Calculations on K₂ScRuO₆ [Fm3̄m] with AM05 yield a N(E) within ~0.4 eV of E_F of 0.398 states/eV per atom.

Calculations on a Br substitutional on C in P-Ti₃AlC (dopant: Br, 25%) with LDA yield a N(E) within ~0.4 eV of E_F of 0.840 states/eV per atom.

With PBEsol, we obtain for Cd₈O₂Se₅S [P1] (remark: doubtful: the gap is so narrow that the bands may be inverted) a harmonic mean of the directional hole effective masses of 0.111 m_0.

With PBEsol, we obtain for a Sn substitutional on Sb in HfNb₂Sb [Cmcm] (dopant: Sn, 12.5%) a N(E) within ~0.4 eV of E_F of 0.735 states/eV per atom.